We ran optB86b-vdW on r2SCAN geometries on Ru(i) diffusion in Ti (No. 194) (remark: not checked against measurements; activation energies built on it missed their lab check) and found that its migration barrier Em (∥ [001]) is 0.26 eV and its migration barrier in all three dimensions is 0.35 eV.